Computed values

Task: estimate the AM05 result for BiHf₃ in P6₃/mmc.
Answer: electronic density of states near the Fermi level (within about 0.2 eV) 1.245 states/eV per atom